formula & space group & case & method & remark & result \\
\hline
ordered SrYAgSe$_{0.5}$S$_{0.5}$Te$_2$ & Amm2, #38 & - & PBEsol & - & hole effective mass (harmonic mean over directions) 0.280 m_0 \\
ordered SrGe$_{0.25}$Si$_{0.75}$ & Pmm2, #25 & - & PET-MAD-S 1.6 (machine-learned potential) & - & Θ$_D$ (elastic) 321.9 K \\
BSiGeAs & I2$_1$2$_1$2$_1$, #24 & superlattice, 1/1 stacking & PBE0-1/3 & - & theoretical energy gap 1.69 eV \\
KDyO2 & R-3m & - & SevenNet-l3i5 (machine-learned potential) & - & V/N 16.5 Å3/atom \\
MgPb$_2$SnSe$_4$ & C2/m, #12 & - & SCAN+rVV10 & - & theoretical energy gap 0.52 eV \\
ordered Zr$_{0.5}$Ti$_{0.5}$Mn$_2$ & F$\bar{4}$3m, #216 & - & PET-OMat-S (machine-learned potential) & - & bulk elastic modulus 165 GPa \\
BaCdBiH & P4/nmm, #129 & - & r²SCAN+D4 & - & median optical excitation energy 2.996 eV \\
CoRuCuAl2 & P4mm & 1 + 1 superlattice & rev-vdW-DF2 & doubtful: it includes the strain energy of another functional's geometry & ΔH$_f$ -0.34 eV/atom \\
FeNi$_2$ & P$\bar{3}$m1, #164 & - & AM05 & doubtful: it includes the strain energy of another functional's geometry & ΔH$_f$ -0.02 eV/atom \\
Ta$_2$Si & I4/mcm, #140 & - & r²SCAN+SOC & - & V/N 16.0 Å3/atom \\
ordered CdSe$_{0.25}$Te$_{0.75}$ & P3m1, #156 & - & SevenNet-l3i5+D3(BJ) (machine-learned potential) & - & V/N 33.3 Å3/atom \\
Mo$_2$CoNi & I4/mmm, #139 & - & HSE06 & - & electronic DOS in a window of about ±0.4 eV centered on the Fermi energy 0.509 states/eV per atom; spin polarization near E$_F$ 21.53 %; largest on-site spin moment 1.708 μB \\